Computed values

Formula & Space group & System & Functional & Remark & Result \\
\hline
O vacancy with added H and OH near the interface of HfO2/SiO2 on Si(001) & - & 0.1 Å from the upper (001) face of Si, interface 1, into amorphous SiO$_{2}$ & DFT-HSE06 & one site in one model; one charge is only metastable; a lower structure may be missing; this method missed its lab check & defect level (+2/0) above E$_{V}$ of silicon -0.23 eV; defect level (+1/0) above E$_{V}$ of silicon -0.57 eV \\
Mg5 supported on trimethylsilylated α-cristobalite SiO$_{2}$(101) with OSiMe3 and OH surface densities of 2.4 and 2.4 nm⁻², respectively & - & most stable configuration found, no reaction with the surface & rev-vdW-DF2 & the same calculation in r2SCAN+rVV10 missed its lab check; an atom lies within the surface; may include a change of the surface itself; includes the cost of raising sunken adatoms to the surface; includes a change of depth between the clusters; rests on an intact structure that is metastable against reacting with the surface & dissociation energy for loss of one atom as an isolated adatom 0.35 eV \\
Ta(110) + 0.8 F nm⁻² (terrace) & - & etch step *TaF4 + *F → TaF5(g) (the Ta is an adatom, and takes F from the terrace), 1.23 nm² surface cell & RPBE//r2SCAN+rVV10 & not checked against measurements; a higher saddle may lie on the way; other bonds change too & activation energy 1.48 eV; transition-state energy relative to the adsorbed products 1.01 eV; overall activation barrier including product desorption (maximum energy increase from any state to a subsequent one) 1.55 eV \\
amorphous multicomponent oxide with In, Ga and Zn cations in a mole ratio of 2:1:3 & - & Zn atom (bonded to 4 O; 3.69 Å from the defect) at interstitial H (charge -1; as H on metal; nearest metals In at 1.9 Å, In at 2.5 Å, In at 2.5 Å, Zn at 2.5 Å and Ga at 2.7 Å) & DFT-r2SCAN & not checked against measurements; a learned potential made the glass; usually not the lowest form at this charge; without the cell's charged background, about 0.2 eV higher per unit of positive charge; with the core hole its sign may differ & Zn 1s BE shift (initial state only) vs. mean Zn BE of the defect-free film -0.46 eV; defect-induced initial-state shift in the Zn 1s binding energy of the same atom -0.03 eV \\
wurtzite GaN & P6$_{3}$mc & Zn$_{\mathrm{Ga}}$–F$_{\mathrm{N}}$ pair, in the q = -1 charge state & DFT-r2SCAN & - & N Bader charge (one atom, 3.7 Å from the defect center) -1.62 e; Ga Bader charge (one atom, 3.9 Å from the defect center) 1.61 e; Ga Bader charge (one atom, 4.0 Å from the defect center) 1.61 e; N Bader charge (one atom, 4.1 Å from the defect center) -1.62 e; Ga Bader charge (one atom, 4.2 Å from the defect center) 1.61 e \\
C54-TiSi$_{2}$(111) surface step SiHCl$_{3}$(a) → SiCl$_{3}$(a) + H(a) (Si-terminated, 8.8 CH$_{3}$/nm² preadsorbed) & - & surface cell area 1.36 nm² & rev-vdW-DF2 & this method missed its lab check on clean surfaces' barriers; the barrier may be too high, as the path starts above the reactants' lowest state; the surface itself rearranges; the layer rearranges into a higher form than its reference, and a lower one may exist; may include a further rebuilding of the surface; a lower path, on which other bonds change too, may exist; the barrier may be too low, as DFT didn't follow the whole path & transition-state level on the energy profile, with the gas-phase reactant as zero 1.21 eV \\
Nb2N & P-31m & C trapped at a vacancy of Nb, C next to 5 Nb and 2 N, including the vacancy's formation, C taken from diamond, removed Nb referred to the pure element & RPBE on rescaled r2SCAN geometries & not checked against measurements; a site further from the vacancy may bind it more & dissolution energy neglecting zero-point vibrations 2.23 eV \\
clean MgO(100) surface & - & one impact of a neutral 15 eV Ar atom, incident along the normal, aimed at a point 0.1 Å from the highest Mg atom, on a line that passes 0.10 Å from Mg at the top and 0.09 Å from O 2.1 Å below the top, slab at 0 K, at the moment of the greatest force on the projectile & r2SCAN+rVV10 on r2SCAN geometries & not checked against measurements; one trajectory, not a mean & potential energy relative to the slab at rest and the projectile at infinity 7.24 eV \\
single H atom on free-standing 1L h-BN with a one-ring hexavacancy & - & at its landing site & r2SCAN+rVV10 & - & calculated gap between the highest occupied and lowest unoccupied states at Γ for a sheet supercell of 66 atoms 1.19 eV \\
second intermediate in the aqueous cleavage of the Zr-O bond of Zr(OH)3-OZr(OH)3 (a cluster model of ZrO2) by two HF & - & 3 further explicit waters, etchant at 1 mol/L, its parts already together, a path on which the metal first binds the new group; at this point: with the bond whole and a new group other than water on the metal & ωB97M-V/SMD//B3LYP-D4 & - & new-bond Zr–F Wiberg index 0.61 \\
cubic Y$_{2}$O$_{3}$ & - & Zr$_{\mathrm{Y}}$–Ca$_{\mathrm{Y}}$ pair, charge -1, spin 1/2, on the Y site with 6 O at a mean 2.28 Å and the Y site with 6 O at a mean 2.28 Å, about C1 symmetry, nucleus: Y with 6 O at 2.24 to 2.39 Å, 3.8 Å from the atom with the most spin & PBEsol on HSE06 geometries & - & spin-up minus spin-down electron count in the atom's Voronoi cell 0.117 electrons \\
rutile TiO2 & P42/mnm & Ru on Ti's site, charge -1, spin 1/2, about D2h symmetry, nucleus: Ru with 6 O at 2.00 to 2.05 Å, part of the defect and with the most spin & DFT-HSE06 & transition-metal guests' couplings missed their lab check; the orbital term is left out, and may be large & ¹⁰¹Ru HFC tensor eigenvalue with the smallest absolute value 40.0 MHz; A(¹⁰¹Ru) principal component of intermediate magnitude 42.8 MHz; largest-magnitude principal value of the ¹⁰¹Ru hyperfine tensor 142 MHz; core-polarization part of the isotropic ¹⁰¹Ru hyperfine coupling 21.8 MHz \\
amorphous indium gallium oxide with an atomic In:Ga ratio of 3:1 & - & In atom (bonded to 6 O; 2.93 Å from the defect) at interstitial H (charge -1; as a hydroxyl; nearest metals In at 2.3 Å, In at 2.4 Å, In at 2.7 Å, In at 2.9 Å and In at 2.9 Å) & DFT-r2SCAN & such values missed their lab check, which had only other elements; a learned potential made the glass; metals trap two of the electrons, and in HSE06 such forms are almost never as stable as charge +1 & ¹¹⁵In quadrupole coupling C_Q (eQV_zz/h) 231 MHz; η (EFG) 0.83 \\
wurtzite AlN & - & N$_{\mathrm{i}}$–Ga$_{\mathrm{Al}}$ pair, +2 charge state, S = 1/2, symmetry close to C1 & r2SCAN on HSE06 geometries & - & total spin population on the Al atoms 0.08 electrons; total spin population on the Ga atoms 0.00 electrons; total spin population on the N atoms 0.92 electrons \\
one palladium atom incorporated on the niobium sublattice of NbSi$_{2}$ at 0.7 Å below the silicon-terminated (10$\bar{1}$2) face & - & - & rev-vdW-DF2 & this method missed its lab check on pure metals & substitution energy of Pd for Nb relative to bulk Pd and bulk Nb 0.31 eV; segregation energy relative to the equivalent site 4.1 Å below the surface (negative if this site is favored) -1.43 eV \\
dissociation of adsorbed SiH$_{3}$Cl into SiH$_{3}$* and Cl* on Si-terminated NiSi$_{2}$(111) bearing 7.8 CO per nm² & - & surface cell area 1.15 nm² & harmonic transition-state theory on r2SCAN+rVV10//rev-vdW-DF2 & the same calculation in rev-vdW-DF2 missed its lab check on clean surfaces' barriers; the layer has a lower arrangement that the search missed; the surface itself rearranges; counts from the reactant's rearranged layer; the top may be too high, as its layer is in a higher form than the reactant's; the layer is metastable & log10(reaction probability per collision from the gas) at 300 °C, site blocking by the layer ignored -11.8 \\
amorphous multicomponent oxide with In, Ga and Zn cations in a mole ratio of 1:3:2 & - & O atom (bonded to 1 In, 2 Ga and 1 Zn; 3.31 Å from the defect) at an O vacancy (charge +2; the missing O was bonded to 2 In, 1 Ga and 1 Zn; nearest metals Zn at 2.2 Å, In at 2.3 Å, In at 2.3 Å, Ga at 2.9 Å and Ga at 3.2 Å) & HSE06 on r2SCAN geometries & such values missed their lab check; a learned potential made the glass & ¹⁷O QCC (C_Q) 2.56 MHz \\
Ce-doped wurtzite Zn$_{0.67}$Mg$_{0.33}$O with Ce on 2.08% of cation sites and charge-compensating vacancies on 2.08% of cation sites & - & zero stress, single Zn$_{30}$Mg$_{16}$CeO$_{48}$ SQS, lowest-energy unconstrained switching path found, 48 f.u. reversed & r2SCAN+rVV10 & - & transition-state cell volume normalized per cation site 22.76 Å³; c/a ratio at the saddle point 1.324; calculated bandgap (at the transition state) 1.31 eV \\
amorphous gallium zinc oxide with an atomic Ga:Zn ratio of 1:2 & - & Ga atom (bonded to 4 O; 2.17 Å from the defect) at an O vacancy (charge +2; the missing O was bonded to 1 Ga and 2 Zn; nearest metals Zn at 1.9 Å, Ga at 2.2 Å, Zn at 2.6 Å, Ga at 3.2 Å and Ga at 3.9 Å) & DFT-r2SCAN & not checked against measurements; a learned potential made the glass; includes a lasting rearrangement of the glass; without the cell's charged background, about 0.2 eV higher per unit of positive charge; with the core hole its sign may differ & Ga 1s BE shift (initial state only) vs. mean Ga BE of the defect-free film 0.56 eV; defect-induced initial-state shift in the Ga 1s binding energy of the same atom 0.64 eV \\
interfacial W in the Mo(110)/two-layer graphene coincidence supercell & - & solute density one per 1.12 nm², 16:22 coincidence cell, 6.2° rotation, graphene strained by -0.1% and -2.6% & rev-vdW-DF2 & the same calculation in r2SCAN missed its lab check; an idealized interface, with no sites tried inside the graphene & strengthening/embrittling energy per solute atom in the Rice-Wang model (solute on the cleaved graphene face, embrittling when negative) 8.10 eV \\
adsorbate-free InP(111)A in its (2×2) phase & - & reaction GaCl3(g) → GaCl2* + Cl* (dissociative adsorption; GaCl2 goes to the P atom and Cl to the In atom) at two bonded surface atoms (bare In and bare P), 1.80 nm² surface cell & r2SCAN+rVV10 & not checked against measurements & adsorption energy prior to reaction, negative for binding -2.19 eV; reaction energy for the lowest-energy site found, from separated reactants to product -0.34 eV \\
W on Cu's site in amorphous Cu50Zr50 & - & mean over sites & PBEsol on r2SCAN geometries & not checked against measurements; a learned potential made the glass; some hops differ from the host atom's; only 1 site gave a value; sites were chosen for an easy hop of the host's atom & dopant–vacancy pair binding energy, adjacent Cu vacancy, positive if attractive 0.22 eV \\
N on Si's site near the interface of pseudomorphic Si0.75Ge0.25 on Si(001) & - & 3.1 Å into the Si0.75Ge0.25 from interface 1, at a site bonded to 4 Si, Fermi level at the VBM of Si0.75Ge0.25, against N2 molecules and Si & HISS & one site in one model; not checked against measurements & E$_{form}$(q = +1) 1.59 eV; E$_{form}$(q = 0) 1.71 eV; E$_{form}$(q = -1) 2.60 eV \\
amorphous InGaZnO4 of low density (5.53 g/cm³) & - & O atom (neighbours Zn at 1.87 Å (which has 4 O), In at 2.03 Å (4 O), In at 2.08 Å (5 O)), defect-free, quenched sample 6, 1 eV broadening, energy scale calibrated to ZnO's measured peak & r2SCAN with half a core hole & not checked against measurements; a learned potential made the glass & X-ray absorption cross-section σ at O K-edge peak 1 of 4 0.96 Mb; O K-edge XAS intensity at the top of peak 2 of 4 (as a cross section) 0.87 Mb; O K-edge absorption cross section at the 3rd of 4 peaks 1.05 Mb; O K-edge NEXAFS peak height (absolute cross section, 4th of 4 peaks) 0.48 Mb \\
proton bound to O at the head-to-tail 90° domain wall on (011) in polar orthorhombic (Pca21) Hf0.5Zr0.5O2 & - & a twin that exchanges b and c, by the operation (a,c,b), cations ordered in planes that alternate along a, charge +1, defect at (0.25, 0.75, 0.75) of the non-polar parent's cell, 3-fold O site, one defect per 75 Å² of wall & LDA on r2SCAN+rVV10 geometries & not checked against measurements; the periodic cell distorts the wall's potential step; the wall slides freely from some places; the wall is held partway through a step, so it depends on the defects' spacing; uncorrected for its images' field, which can attract the wall & domain-wall binding energy of the defect (positive = bound) 0.312 eV \\
amorphous indium zinc oxide with an atomic In:Zn ratio of 5:1 & - & O atom (bonded to 4 In at 2.08 to 2.37 Å), undefected host, quenched structure no. 4 & HSE06 on r2SCAN geometries & such values missed their lab check; a learned potential made the glass & ¹⁷O QCC (C_Q) 3.51 MHz \\
amorphous indium zinc oxide with an atomic In:Zn ratio of 1:2 & - & Zn atom (bonded to 5 O; 3.55 Å from the defect) at interstitial H (charge -1; as a hydroxyl; nearest metals Zn at 2.2 Å, Zn at 2.4 Å, Zn at 2.5 Å, Zn at 2.5 Å and Zn at 2.6 Å) & LAK on r2SCAN geometries & such values missed their lab check; a learned potential made the glass; it may ionize in a larger cell; metals trap two of the electrons, and in HSE06 such forms are almost never as stable as charge +1; includes a lasting rearrangement of the glass & nuclear quadrupole coupling constant C_Q of ⁶⁷Zn 17.9 MHz \\
Hf-site Ga near the a-HfO$_{2}$/a-InGaZnO$_{4}$ interface & - & at a depth of 5.9 Å in amorphous HfO$_{2}$ from interface 2, 7-fold coordinated by O & HISS & one site in one model; a metastable level in HSE06; involves a charge at which the stack's own anions bond to each other; the same calculation in HSE06 missed its lab check & defect level (+1/0) above E$_{V}$ of a-InGaZnO$_{4}$ 2.64 eV \\
Ru2Al3 & I4/mmm & B migration by the interstitial mechanism, in the slowest direction, along [001] & r2SCAN+rVV10 + harmonic transition-state theory on rescaled r2SCAN geometries and vibrations & not checked against measurements & log₁₀ D (D in m²/s) at 100 °C -35.8; log₁₀ D (D in m²/s) at 400 °C -22.3; log₁₀ D (D in m²/s) at 800 °C -16.0; activation energy for diffusion from the Arrhenius slope at 400 °C 2.25 eV; log₁₀[D₀/(m² s⁻¹)] at 400 °C -5.5 \\
(0001)-oriented hexagonal La$_{2}$O$_{3}$ with a hydroxylated surface carrying 10.0 OH sites per nm² & - & C atom (in C4H13N2OTi; bonded to 3 H and N; one of 4 alike) of the adsorbed product of the step O-Ti(NMe2)3* + H2O → O-Ti(NMe2)2(OH)* + HNMe2 (earlier: Ti(NMe2)4 binds at O-H and loses NMe2 as HNMe2), at a coverage of 0.83/nm² & PBEsol ΔSCF on r2SCAN+rVV10 geometries & not checked against measurements; one of several forms of this termination; the surface is metastable, as it has a lower form; the product may have lower forms; a little less sure, as it converged slowly & C 1s binding energy shift with respect to C bonded to 3 H and N in gaseous tetrakis(dimethylamido)titanium, average of 8 such atoms -1.42 eV \\
fivefold site of GaF$_{3}$(01$\bar{1}$2) & - & top Ga atom (originally bonded to 5 F) carrying 1 CO, 2.01 nm² surface cell & r2SCAN+rVV10 & - & Bader charge of the Ga atom 2.19 e; overall QTAIM (Bader) charge of the ligands 0.12 e; outward displacement Δz of the gallium atom 0.15 angstrom; shortest Ga–surface bond length 1.87 angstrom; number of bonds still linking the Ga atom to the surface 5 \\
h-BN & - & O$_{\mathrm{N}}$–O$_{\mathrm{N}}$ pair, at the measured lattice, charge -1, spin 1/2, about C1 symmetry, nucleus: B with 1 O at 1.40 Å and 2 N at 1.46 to 1.50 Å, 2.14 Å from the atom with the most spin & r2SCAN on HSE06 geometries & in a test radical the isotropic part was over 25% off the all-electron value & isotropic ¹¹B hyperfine coupling constant 10.2 MHz; axial part b of the boron-11 hyperfine tensor (where A∥ = a + 2b) 6.92 MHz \\